[HSE06 on r²SCAN geometries] amorphous 5:1:3 indium-gallium-zinc oxide, O atom (bonded to 2 In and 2 Zn; 3.70 Å from the defect) at an O vacancy (charge +2; the missing O was bonded to 2 In and 2 Zn; nearest metals In at 2.1 Å, Zn at 2.4 Å, In at 2.5 Å, Zn at 2.7 Å and Zn at 2.9 Å) (remark: such values missed their lab check; a learned potential made the glass; includes a lasting rearrangement of the glass): NQCC C_Q for ¹⁷O = 1.68 MHz
[LAK on r²SCAN geometries] amorphous In-Zn oxide (In:Zn = 1:5), O atom (bonded to 1 In and 3 Zn; 3.58 Å from the defect) at two interstitial H from a split H2 (charge 0; as one H on metal and a hydroxyl; the metals nearest to either H are Zn at 1.7 Å, Zn at 1.7 Å, Zn at 2.3 Å, Zn at 2.4 Å and Zn at 2.6 Å) (remark: such values missed their lab check; a learned potential made the glass): NQCC C_Q for ¹⁷O = -2.34 MHz
[LAK on r²SCAN geometries] amorphous InGaO_x (In/Ga = 1/2), O atom (bonded to 1 In and 2 Ga; 3.90 Å from the defect) at interstitial H (charge -1; as H on metal; nearest metals Ga at 1.6 Å, In at 2.5 Å, Ga at 2.7 Å, Ga at 2.8 Å and In at 3.5 Å) (remark: such values missed their lab check; a learned potential made the glass; usually not the lowest form at this charge; includes a lasting rearrangement of the glass): NQCC C_Q for ¹⁷O = 3.62 MHz
[LAK on r²SCAN geometries] amorphous 1:3:2 indium-gallium-zinc oxide, O atom (bonded to 1 In, 2 Ga and 1 Zn; 3.98 Å from the defect) at interstitial H (charge -1; as a hydroxyl; nearest metals Ga at 2.4 Å, Zn at 2.5 Å, In at 2.6 Å, Zn at 2.8 Å and Zn at 2.8 Å) (remark: such values missed their lab check; a learned potential made the glass; metals trap two of the electrons, and in HSE06 such forms are almost never as stable as charge +1): NQCC C_Q for ¹⁷O = -1.00 MHz
[LAK on r²SCAN geometries] amorphous 10:1:1 indium-gallium-zinc oxide, O atom (bonded to 3 In and 1 Ga; 2.75 Å from the defect) at interstitial H (charge -1; as a hydroxyl; nearest metals Ga at 2.5 Å, In at 2.7 Å, In at 2.9 Å, In at 2.9 Å and In at 2.9 Å) (remark: such values missed their lab check; a learned potential made the glass; metals trap two of the electrons, and in HSE06 such forms are almost never as stable as charge +1; the sign means little, as η is near 1): NQCC C_Q for ¹⁷O = 2.28 MHz
[HSE06 on r²SCAN geometries] amorphous 1:2:1 indium-gallium-zinc oxide, O atom (bonded to 1 In, 1 Ga and 1 Zn; 3.60 Å from the defect) at interstitial H (charge -1; as a hydroxyl; nearest metals In at 2.7 Å, In at 2.9 Å, Ga at 3.1 Å, Ga at 3.2 Å and In at 3.2 Å) (remark: such values missed their lab check; a learned potential made the glass; metals trap two of the electrons, and in HSE06 such forms are almost never as stable as charge +1; includes a lasting rearrangement of the glass): NQCC C_Q for ¹⁷O = 5.60 MHz
[LAK on r²SCAN geometries] amorphous 2:3:1 indium-gallium-zinc oxide, O atom (bonded to 1 In and 2 Ga; 3.27 Å from the defect) at an O vacancy with one H 2.6 Å away (charge -1; as H on metal; the missing O was bonded to 3 In; the metals nearest to the vacant site are In at 1.5 Å, In at 2.0 Å, In at 2.3 Å, Ga at 3.1 Å and Zn at 3.2 Å) (remark: such values missed their lab check; a learned potential made the glass; metals trap two of the electrons, and in HSE06 such forms are almost never as stable as charge +1): NQCC C_Q for ¹⁷O = 4.18 MHz
[HSE06 on r²SCAN geometries] amorphous InGaO_x (In/Ga = 1/5), O atom (neighbours Ga at 1.88 Å (which has 5 O), Ga at 1.90 Å (5 O), Ga at 1.97 Å (4 O); 2.43 Å from the defect) at interstitial H (charge -1; as H on metal; nearest metals Ga at 1.6 Å, Ga at 1.7 Å, Ga at 2.7 Å, Ga at 3.1 Å and Ga at 3.1 Å) (remark: such values missed their lab check; a learned potential made the glass; usually not the lowest form at this charge): NQCC C_Q for ¹⁷O = 5.94 MHz, quadrupole asymmetry parameter η = 0.40